| compound | symmetry | functional | result |
|---|---|---|---|
| monoclinic Ag1 Y1 Zn11 | C2/m, No. 12 | DFT-r2SCAN | theoretical electronic band gap 0.00 eV |
| half-Heusler CePdBi | - | r2SCAN+rVV10 | 5d-projected electron count per Ce site in the occupied bands 2.1; VBM-referenced center of mass of the occupied Ce 5d partial DOS -2.39 eV; 4f-projected electron count per Ce site in the occupied bands 1.2; VBM-referenced center of mass of the occupied Ce 4f partial DOS -0.20 eV; 4d-projected electron count per Pd site in the occupied bands 9.2; VBM-referenced center of mass of the occupied Pd 4d partial DOS -3.28 eV |
| monoclinic Ce1 K3 La2 Te6 | C2/m, No. 12 | r2SCAN+rVV10 | distance to the convex hull 0.0 meV atom⁻¹; cohesive energy 4.27 eV per atom; crystal density 4.72 g cm⁻³; energy of formation including the spin-orbit interaction -1.712 eV per atom |
| trigonal Ag1 Br6 K1 Os1 | P312, No. 149 | r2SCAN+rVV10 | me* (∥ ab) 1.3 m₀ |
| ScFe2Ga | Pmma | DFT-r2SCAN | Sc 3d PDOS at EF (states/eV/Sc atom) 0.66; Fe 3d PDOS at EF (states/eV/Fe atom) 0.49; Ga 4s PDOS at EF (states/eV/Ga atom) 0.045; Ga 4p PDOS at EF (states/eV/Ga atom) 0.31 |
| orthorhombic Ca1 In4 Rh1 | Pmma, No. 51 | DFT-r2SCAN | real permittivity ε′ at 633 nm -5.3; Im(ε) at 633 nm 35 |
| triclinic Ca(HSeO₃)₂·H₂O | P1̄, No. 2 | DFT-r2SCAN | volume per atom 11.7 Å³ per atom |
| hexagonal Gd2 Pd1 Si3 | P6/mmm, No. 191 | DFT-r2SCAN | free-carrier plasma energy without interband screening 3.10 eV; minimum principal-axis bare plasma energy ħω_p,min 3.04 eV; energy of the lowest-lying plasmon 15.39 eV; percentage of solar radiation absorbed by an opaque slab 51 %; visible transmittance T_vis at a film thickness of 10 nm 24 %; bandwidth of hyperbolic dispersion 0.00 eV |
| monoclinic Ag2 Ca2 Zn3 | C2/m, No. 12 | DFT-r2SCAN | shear modulus μ 22.6 GPa; Young's modulus of elasticity 59.7 GPa; lateral contraction ratio ν 0.32; crystal density 5.67 g cm⁻³; bulk modulus under hydrostatic loading 55.2 GPa; universal elastic anisotropy index 0.47 |
| monoclinic MnUF₆·3H₂O | C2/c, No. 15 | DFT-HSE06 | theoretical electronic band gap 3.54 eV |
| Sc5Co2 | C2/c | DFT-r2SCAN | principal component of the electric field gradient at the cobalt site 6.59 ×10²¹ V/m²; EFG asymmetry parameter η at the Co site 0.47; modulus of the cobalt nuclear quadrupole coupling e²Qq/h 66.9 MHz; highest pure quadrupole resonance frequency of cobalt 14.0 MHz |
| monoclinic H1 Nd1 O5 S1 | P2₁/c, No. 14 | DFT-r2SCAN | formation energy -2.27 eV per atom |
| rhombohedral Ba2 Sr2 Zn3 | R3̄m, No. 166 | DFT-r2SCAN | volume per atom 36.1 Å³ per atom |
| tetragonal Ga1 La2 O1 Y1 | P4/mmm, No. 123 | DFT-r2SCAN | minimum Y–O interatomic distance 2.35 angstrom; minimum La–O interatomic distance 2.52 angstrom; minimum La–Ga interatomic distance 3.44 angstrom |
| tetragonal Pd9 Zn1 Zr2 | P4/mmm, No. 123 | DFT-r2SCAN | real permittivity ε′ at 633 nm 17; Im(ε) at 633 nm 39 |
| SrY4Si3O13 | P63 | DFT-r2SCAN | theoretical min. direct gap 5.45 eV |
| rhombohedral Ni3 Pd1 Zn4 | R3̄m, No. 166 | DFT-r2SCAN | interband imaginary permittivity ε″ at 3 eV 8.3; interband imaginary permittivity ε″ at 5 eV 6.8 |
| orthorhombic Ge3 In1 La4 | Pmm2, No. 25 | DFT-r2SCAN | principal component of the electric field gradient at the indium site 9.81 ×10²¹ V/m²; EFG asymmetry parameter η at the In site 0.95; modulus of the indium nuclear quadrupole coupling e²Qq/h 183 MHz; highest pure quadrupole resonance frequency of indium 28.2 MHz |
| BaCuOsO5 | C2/c | r2SCAN+U | product of resistivity and electron mean free path along the least favourable axis 264 ×10⁻¹⁶ Ω m² |
| orthorhombic Cs2 Rh3 S4 | Fmmm, No. 69 | r2SCAN+rVV10 | hole mass along the b-axis 1.4 m₀; hole effective mass along a 1.9 m₀ |
| PdVS2 | R3m | DFT-r2SCAN | principal component of the electric field gradient at the vanadium site -1.15 ×10²¹ V/m²; EFG asymmetry parameter η at the V site 0.00; modulus of the vanadium nuclear quadrupole coupling e²Qq/h 1.45 MHz; highest pure quadrupole resonance frequency of vanadium 0.310 MHz |
| FrEuMo2O8 | P-3m1 | r2SCAN+U | effective DOS Nv (T = 300 K) 1e+21 cm^-3; spacing between the uppermost valence band and the next one of like spin 0.00 eV; separation of the valence-band edges of the two spin channels 0.50 eV |
| monoclinic Ca1 Nb1 O6 Sr2 | P2₁/c, No. 14 | DFT-HSE06 | theoretical electronic band gap 0.37 eV |
| Ni2PdCuN | P4/mmm | DFT-r2SCAN | elastic modulus c11 339 GPa; elastic modulus c12 156 GPa; elastic modulus c13 149 GPa; elastic modulus c33 298 GPa; elastic modulus c44 58.6 GPa; elastic modulus c66 66.2 GPa |
| orthorhombic Ge3 Si1 Ti2 | Pmma, No. 51 | DFT-r2SCAN | 3p-projected electron count per Si site in the occupied bands 2.7; EF-referenced center of mass of the occupied Si 3p partial DOS -4.42 eV |
| monoclinic Ce1 Eu2 O6 Ta1 | P2₁/c, No. 14 | r2SCAN+U | magnitude of ms(Ce) with SOC 0.96 μ_B; magnitude of ms(Eu) with SOC 6.63 μ_B; total spin moment M_spin with spin–orbit coupling (SOC) 14.94 μB per formula unit |
| monoclinic C₄H₄CdN₄O₆ | P2₁/c, No. 14 | r2SCAN+rVV10 | 2p-projected electron count per N site in the occupied bands 2.7; VBM-referenced center of mass of the occupied N 2p partial DOS -5.91 eV; 1s-projected electron count per H site in the occupied bands 0.7; VBM-referenced center of mass of the occupied H 1s partial DOS -6.16 eV |
| orthorhombic Ga4 Pd1 Y1 | Cmcm, No. 63 | DFT-r2SCAN | elastic modulus c11 151 GPa; elastic modulus c12 56.5 GPa; elastic modulus c13 77.6 GPa; elastic modulus c22 190 GPa; elastic modulus c23 57.0 GPa; elastic modulus c33 132 GPa |
| triclinic FeVO₄ | P1̄, No. 2 | r2SCAN+U shifted to the HSE06 gap | refractive index (589 nm, 27° from c) 2.21; 589 nm refractive index along an indicatrix axis inclined at 54° to a 2.27; refractive index at 589 nm for light polarized at 20° to b 2.30 |
| orthorhombic Br2 Cl2 Cs2 Cu1 | Cmce, No. 64 | DFT-HSE06 | max. abs. magnetic moment per Cu atom (within atomic spheres) 0.62 μ_B |
| monoclinic Bi2 Fe1 O6 Sn1 | P2₁/c, No. 14 | r2SCAN+U | electron band mass 1.00 m₀ |
| monoclinic Ge2 O6 V1 | C2/c, No. 15 | r2SCAN+U | electron effective mass for density of states calculations 8.8 m₀; conduction band effective density of states Nc at 300 K 6.6e+20 cm^-3; gap to the next-higher conduction band in the same spin channel 0.00 eV; separation between Ec↑ and Ec↓ 0.74 eV; mh* 7.4 m₀; m*_DOS,h 5.2 m₀ |